{"compound": "AlCu2Pd", "space_group": "No. 123", "method": "SCAN+rVV10", "cell volume per atom [Å³ per atom]": 12.6}